P4/nmm ZrS(001) on R-3m RbLuSe2(0001) by r²SCAN+rVV10 -> shortest interatomic distance across the interface 3.47 Å, interfacial dipole shift 1.81 eV